Crystal, Space group, System, Theory, Remark, Result
ordered GeSe₀.₇₅S₀.₂₅, "P1̄, triclinic", "B-for-S substitution, atomically ordered alloy", r²SCAN+rVV10 with HSE06 band edges, such peaks were too low in GaN, photoluminescence peak energy for radiative recombination of a conduction-band electron with the defect in charge state -1 0.56 eV
hexagonal BN, -, Cr at an interstitial site, r²SCAN+rVV10 with HSE06 band edges, a lower state may be missing; an unsure finite-size correction; such peaks were too low in GaN, photoluminescence peak energy for radiative recombination of a conduction-band electron with the defect in charge state +2 3.26 eV
AlSb, F-43m, S on Sb's site, r²SCAN+rVV10 with HSE06 band edges, such peaks were too low in GaN; this method missed its lab check on levels, luminescence peak if a centre of charge 0 captures a hole radiatively 1.40 eV
3C-SiC, -, Er-for-Si substitution, r²SCAN with HSE06 band edges, such peaks were too low in GaN; this method missed its lab check on levels, photoluminescence peak energy for radiative recombination of a conduction-band electron with the defect in charge state 0 0.66 eV
ordered Sc₀.₁₂₅Al₀.₈₇₅N, "Cm, monoclinic", "Ti-for-Sc substitution, atomically ordered alloy", r²SCAN with HSE06 band edges, such peaks were too low in GaN; this method missed its lab check on levels, luminescence peak if a centre of charge 0 captures a hole radiatively 3.45 eV
ordered Hf₀.₅Zr₀.₅O₂, "P1̄, triclinic", "Li at an interstitial site, atomically ordered alloy", r²SCAN with HSE06 band edges + a polaron self-interaction correction, a lower state may be missing; such peaks were too low in GaN, luminescence peak if a centre of charge 0 captures a hole radiatively 4.22 eV
HfO₂, "Pca2₁, orthorhombic", Sc-for-Hf substitution, r²SCAN with HSE06 band edges + a polaron self-interaction correction, a charge may not be stable; such peaks were too low in GaN; this method missed its lab check on levels, photoluminescence peak energy for radiative recombination of a conduction-band electron with the defect in charge state 0 4.02 eV
ZnSe, -, Ta at an interstitial site, r²SCAN with HSE06 band edges, a lower state may be missing; such peaks were too low in GaN, luminescence peak if a centre of charge +1 captures a hole radiatively 1.50 eV
zinc blende BP, "F4̄3m, cubic", Ru-for-B substitution, r²SCAN with HSE06 band edges, such peaks were too low in GaN, luminescence peak if a centre of charge 0 captures a hole radiatively 0.98 eV
AlN, -, Pb-for-Al substitution, r²SCAN with HSE06 band edges, such peaks were too low in GaN; this method missed its lab check on levels, luminescence peak if a centre of charge 0 captures a hole radiatively 2.53 eV
YAG (Y₃Al₅O₁₂), "Ia3̄d, cubic", "Zr-for-Al substitution, site 16a, first coordination shell 6 × O, average site–O distance 1.92 Å", r²SCAN with HSE06 band edges + a polaron self-interaction correction, such peaks were too low in GaN; this method missed its lab check on levels, luminescence peak if a centre of charge 0 captures a hole radiatively 4.23 eV
ZnInGaO₄, "R3m, rhombohedral", As at an interstitial site, r²SCAN with HSE06 band edges, a lower state may be missing; such peaks were too low in GaN, luminescence peak if a centre of charge +1 captures a hole radiatively 1.28 eV
B-Nb2O5, C2/c, Ga on Nb's site, r²SCAN with HSE06 band edges + a polaron self-interaction correction, a charge may not be stable; such peaks were too low in GaN, photoluminescence peak energy for radiative recombination of a conduction-band electron with the defect in charge state -1 1.50 eV
CuAu-ordered Ga₀.₅Al₀.₅As, "P4̄m2, tetragonal", "Ta at an interstitial site, atomically ordered alloy", r²SCAN with HSE06 band edges, a lower state may be missing; such peaks were too low in GaN, photoluminescence peak energy for radiative recombination of a conduction-band electron with the defect in charge state +2 0.84 eV
sinoite (Si₂ON₂), -, Ni at an interstitial site, r²SCAN with HSE06 band edges, a lower state may be missing; such peaks were too low in GaN, luminescence peak if a centre of charge 0 captures a hole radiatively 1.82 eV
HfSiO₄, "I4₁/amd, tetragonal", Sb-for-Si substitution, r²SCAN with HSE06 band edges, a charge may not be stable; such peaks were too low in GaN; this method missed its lab check on levels, luminescence peak if a centre of charge 0 captures a hole radiatively 2.18 eV
rutile SnO₂, "P4₂/mnm, tetragonal", Sc-for-Sn substitution, r²SCAN with HSE06 band edges + a polaron self-interaction correction, such peaks were too low in GaN; this method missed its lab check on levels, photoluminescence peak energy for radiative recombination of a conduction-band electron with the defect in charge state 0 0.96 eV
anatase TiO₂, -, C-for-Ti substitution, r²SCAN with HSE06 band edges, such peaks were too low in GaN, photoluminescence peak energy for radiative recombination of a conduction-band electron with the defect in charge state +1 1.67 eV
zircon-type ZrSiO₄, -, Au-for-Si substitution, r²SCAN with HSE06 band edges, such peaks were too low in GaN, luminescence peak if a centre of charge -2 captures a hole radiatively 2.48 eV
MgO, -, Ni at an interstitial site, r²SCAN with HSE06 band edges, a lower state may be missing; such peaks were too low in GaN, luminescence peak if a centre of charge 0 captures a hole radiatively 2.49 eV
wurtzite CdS, -, Sn-for-S substitution, r²SCAN+rVV10 with HSE06 band edges, a charge may not be stable; such peaks were too low in GaN, luminescence peak if a centre of charge 0 captures a hole radiatively 0.94 eV
InP, -, W-for-In substitution, r²SCAN+rVV10 with HSE06 band edges, such peaks were too low in GaN, luminescence peak if a centre of charge 0 captures a hole radiatively 1.05 eV
ordered In₀.₇₅Al₀.₂₅As, "P4̄3m, cubic", "Fe-for-Al substitution, atomically ordered alloy", r²SCAN+rVV10 with HSE06 band edges, such peaks were too low in GaN; this method missed its lab check on levels, luminescence peak if a centre of charge -1 captures a hole radiatively 0.77 eV
rhombohedral BaTiO₃, -, La-for-Ti substitution, r²SCAN with HSE06 band edges + a polaron self-interaction correction, such peaks were too low in GaN; this method missed its lab check on levels, photoluminescence peak energy for radiative recombination of a conduction-band electron with the defect in charge state 0 2.23 eV
2H-MoS₂, -, N at an interstitial site, r²SCAN+rVV10 with HSE06 band edges, a lower state may be missing; such peaks were too low in GaN, photoluminescence peak energy for radiative recombination of a conduction-band electron with the defect in charge state 0 0.70 eV
c-In₂O₃, -, "Re-for-In substitution, at the 24d position, 6 × O at ⟨d⟩ = 2.19 Å", r²SCAN with HSE06 band edges, a lower state may be missing; such peaks were too low in GaN, luminescence peak if a centre of charge +2 captures a hole radiatively 0.64 eV
C, "Fd3̄m, cubic", Er at a substitutional site, r²SCAN with HSE06 band edges, not converged with the cell's size; such peaks were too low in GaN; this method missed its lab check on levels, photoluminescence peak energy for radiative recombination of a conduction-band electron with the defect in charge state 0 2.46 eV
cuprite Cu₂O, -, Ti-for-Cu substitution, r²SCAN with HSE06 band edges, such peaks were too low in GaN; this method missed its lab check on levels, photoluminescence peak energy for radiative recombination of a conduction-band electron with the defect in charge state +2 1.10 eV
beta-Si₃N₄, "P6₃/m, hexagonal", Nb-for-Si substitution, r²SCAN with HSE06 band edges, such peaks were too low in GaN; this method missed its lab check on levels, photoluminescence peak energy for radiative recombination of a conduction-band electron with the defect in charge state +1 2.38 eV
alpha-GeSe, -, Ga-for-Ge substitution, r²SCAN+rVV10 with HSE06 band edges, a charge may not be stable; such peaks were too low in GaN; this method missed its lab check on levels, photoluminescence peak energy for radiative recombination of a conduction-band electron with the defect in charge state 0 0.57 eV
B₄C, "Cm, monoclinic", Si at an interstitial site, r²SCAN with HSE06 band edges, a lower state may be missing; the guest may have taken a host atom's site; such peaks were too low in GaN, luminescence peak if a centre of charge -1 captures a hole radiatively 1.83 eV
ordered PbZr₀.₅Ti₀.₅O₃, "R3m, rhombohedral", Mo-for-Ti substitution, r²SCAN with HSE06 band edges, such peaks were too low in GaN, luminescence peak if a centre of charge +1 captures a hole radiatively 1.45 eV